* gas-phase ion-pair formation e⁻ + ZnCl(OtBu) → ZnCl⁻ + OtBu⁺ (rearranged) + e⁻: PBE0-D3(BJ)//ωB97X-D3(BJ) (remark: not checked against measurements) 0 K thermochemical threshold energy 7.29 eV
* the gas-phase dissociative electron attachment e⁻ + Hf(NMe2)3(OEt) → Hf(NMe2)2(OEt) + NMe2⁻: ωB97M-V//ωB97X-D3(BJ) (remark: not checked against measurements) 0 K thermochemical threshold energy 3.64 eV
* gas-phase reaction e + SnClI2 → SnClI + I⁺ + 2e: B2GP-PLYP-D3(BJ)//ωB97X-D3(BJ) (remark: not checked against measurements) 0 K thermochemical threshold energy 11.18 eV
* the gas-phase dissociative ionization e⁻ + CdCl → Cd⁺ + Cl + 2 e⁻: B2GP-PLYP-D3(BJ)//ωB97X-D3(BJ) (remark: not checked against measurements) 0 K thermochemical threshold energy 10.69 eV
* gas-phase dissociative electron attachment e⁻ + MoCl(OMe) → MoCl + OCH3⁻: r2SCAN-D4//ωB97X-D3(BJ) (remark: not checked against measurements) 0 K thermochemical threshold energy 2.07 eV
* electron-induced heterolytic cleavage SOBr → SO⁺ + Br⁻ in the gas phase: B2GP-PLYP-D3(BJ)//ωB97X-D3(BJ) (remark: not checked against measurements) 0 K thermochemical threshold energy 8.78 eV
* gas-phase dissociative ionization e⁻ + Zr(OMe)3(SMe) → Zr(OMe)3⁺ + SMe + 2 e⁻: B2GP-PLYP-D3(BJ)//ωB97X-D3(BJ) (remark: not checked against measurements) 0 K thermochemical threshold energy 9.53 eV
* dissociative electron attachment to gas-phase CHClBr2 yielding Cl⁻ and CHBr2: PBE0-D3(BJ)//ωB97X-D3(BJ) (remark: not checked against measurements) 0 K thermochemical threshold energy -0.41 eV
* gas-phase electron-impact dissociative ionization C4F10 + e⁻ → CF3CFCF2CF3⁺ (rearranged) + F + 2e⁻, parent molecule: decafluorobutane: r2SCAN-D4//ωB97X-D3(BJ) 0 K thermochemical threshold energy 14.24 eV
* the gas-phase dissociative ionization e⁻ + LaFCl2 → LaFCl + Cl⁺ + 2 e⁻: CCSD(T)//ωB97X-D3(BJ) (remark: not checked against measurements) 0 K thermochemical threshold energy 18.19 eV
* electron-induced heterolytic cleavage CH2FO → CH2F⁺ + O⁻ in the gas phase, parent molecule: fluoromethoxy radical: ωB97M-V//ωB97X-D3(BJ) (remark: not checked against measurements) 0 K thermochemical threshold energy 11.91 eV
* gas-phase dissociative ionization e⁻ + RhCp(py) → Rh(py) + Cp⁺ + 2 e⁻, py: pyridine: r2SCAN-D4//ωB97X-D3(BJ) (remark: not checked against measurements) 0 K thermochemical threshold energy 12.04 eV
* AuCl⁻ formation from gaseous AuCl(N2) by electron-induced dipolar dissociation with loss of N2⁺: PBE0-D3(BJ)//ωB97X-D3(BJ) (remark: not checked against measurements) 0 K thermochemical threshold energy 14.91 eV
* electron-induced heterolytic cleavage GaH(OH2) → Ga(OH2)⁺ + H⁻ in the gas phase: r2SCAN-D4//ωB97X-D3(BJ) (remark: not checked against measurements) 0 K thermochemical threshold energy 7.40 eV
* the gas-phase ion-pair formation e⁻ + Ru(dmbd)(CO)2 → Ru(dmbd)(CO)⁻ + CO⁺ + e⁻, dmbd: 2,3-dimethylbutadiene: r2SCAN-D4//ωB97X-D3(BJ) (remark: not checked against measurements) 0 K thermochemical threshold energy 15.16 eV
* gas-phase dissociative electron attachment e⁻ + SnCl(NMe2) → SnCl⁻ + NMe2: B2GP-PLYP-D3(BJ)//ωB97X-D3(BJ) (remark: not checked against measurements) 0 K thermochemical threshold energy 1.57 eV
* gas-phase dissociative electron attachment e⁻ + WO2(NMe2) → WO(NMe2) + O⁻: B2GP-PLYP-D3(BJ)//ωB97X-D3(BJ) (remark: not checked against measurements) 0 K thermochemical threshold energy 6.36 eV
* electron-induced heterolytic cleavage CuClBr → CuCl⁺ + Br⁻ in the gas phase: CCSD(T)//ωB97X-D3(BJ) (remark: not checked against measurements) 0 K thermochemical threshold energy 8.88 eV
* gas-phase dissociative ionization e⁻ + Ir(thd)(CO) → Ir(CO)⁺ + thd + 2 e⁻, thd: 2,2,6,6-tetramethyl-3,5-heptanedionato: B2GP-PLYP-D3(BJ)//ωB97X-D3(BJ) (remark: not checked against measurements) 0 K thermochemical threshold energy 12.60 eV
* gas-phase dissociative electron attachment e⁻ + BCl2(NEtMe) → BCl2 + NEtMe⁻: r2SCAN-D4//ωB97X-D3(BJ) (remark: not checked against measurements) 0 K thermochemical threshold energy 4.42 eV
* gas-phase dissociative ionization e⁻ + SiH3(SiMe3) → SiH3 + SiMe3⁺ + 2 e⁻: PBE0-D3(BJ)//ωB97X-D3(BJ) (remark: not checked against measurements) 0 K thermochemical threshold energy 9.48 eV
* electron-induced heterolytic cleavage SO2Cl → SOCl⁺ + O⁻ in the gas phase: r2SCAN-D4//ωB97X-D3(BJ) (remark: not checked against measurements) 0 K thermochemical threshold energy 11.96 eV
* dissociative electron attachment to gas-phase HfOCl2 yielding Cl⁻ and HfOCl: ωB97M-V//ωB97X-D3(BJ) (remark: not checked against measurements) 0 K thermochemical threshold energy 1.45 eV
* dissociative (e,2e) ionization of gas-phase P(NCO)3 to NCO⁺ and neutral P(NCO)2: B2GP-PLYP-D3(BJ)//ωB97X-D3(BJ) (remark: not checked against measurements) 0 K thermochemical threshold energy 15.42 eV
* electron-induced heterolytic cleavage GaFCl → GaF⁺ + Cl⁻ in the gas phase: PBE0-D3(BJ)//ωB97X-D3(BJ) (remark: not checked against measurements) 0 K thermochemical threshold energy 8.92 eV
* loss of neutral CO on electron ionization of gas-phase Co(CO) to leave Co⁺ and 2 free electrons: CCSD(T)//ωB97X-D3(BJ) (remark: not checked against measurements; a large triples correction) 0 K thermochemical threshold energy 8.72 eV
* gas-phase EI fragmentation TaF5(CO) + e⁻ → [TaF4(CO)]⁺ + F + 2e⁻: ωB97M-V//ωB97X-D3(BJ) (remark: not checked against measurements) 0 K thermochemical threshold energy 13.24 eV
* dissociative electron attachment to gas-phase GaCl(OH) forming OH⁻ and GaCl: r2SCAN-D4//ωB97X-D3(BJ) (remark: not checked against measurements) 0 K thermochemical threshold energy 0.57 eV
* the gas-phase dissociative ionization e⁻ + NbF5(OH2) → NbF4(OH2)⁺ + F + 2 e⁻: ωB97M-V//ωB97X-D3(BJ) (remark: not checked against measurements) 0 K thermochemical threshold energy 12.68 eV
* gas-phase dissociative electron attachment e⁻ + nBuNH2 → NH2CH2CH2⁻ + C2H5, parent molecule: butylamine: r2SCAN-D4//ωB97X-D3(BJ) (remark: not checked against measurements) 0 K thermochemical threshold energy 3.24 eV
* electron-impact ion-pair formation from gas-phase Ga(GeH3)Cl2 giving rearranged Ga(GeH3)Cl⁺ and Cl⁻: r2SCAN-D4//ωB97X-D3(BJ) (remark: not checked against measurements) 0 K thermochemical threshold energy 7.27 eV
* gas-phase dissociative ionization e⁻ + Ni(C2Me2)(CO)2 → Ni(C2Me2)(CO)⁺ + CO + 2 e⁻, C2Me2: 2-butyne: ωB97M-V//ωB97X-D3(BJ) (remark: not checked against measurements; far from the other functionals; the double hybrid and the other functionals disagree) 0 K thermochemical threshold energy 7.92 eV